First-principles data

Hf2TaSe6, neutral Se vacancy in a sheet, 36-atom cell; GGA-PBEsol (remark: doubtful: the average over energy may be far from the value at the Fermi level itself, and can even change the other way); mean density of states in a window of roughly ±0.4 eV centred on E$_F$: 0.390 states/eV per atom
MoCrC$_2$ (P6$_3$/mmc), Co at the Cr position (Co$_{Cr}$), 25% Co substitution; LDA; mean density of states in a window of roughly ±0.4 eV centred on E$_F$: 0.594 states/eV per atom